Calculated properties

With r²SCAN, we obtain for orthorhombic Ga₄Ni₃Ca₂ (No. 69) an average net Bader charge per Ca atom of 1.33 e, an average net Bader charge per Ni atom of -0.55 e and an average net Bader charge per Ga atom of -0.25 e.